DFT results

According to DFT-r2SCAN, an added Pd atom in NbB2 (space group P6/mmm) (having taken the site of one B, which it pushed off) has a Pd magnetic moment of 0 Bohr magnetons, a V_rel of 23.6 Å3 and a nearest Pd–B separation of 2.01 angstrom.